| formula | space group | theory | remark | highest phonon wavenumber at q = 0 (without LO–TO splitting) [cm-1] |
|---|---|---|---|---|
| EuHg3 | #194 | PBEsol | not the ground state; without LO-TO splitting | 111 |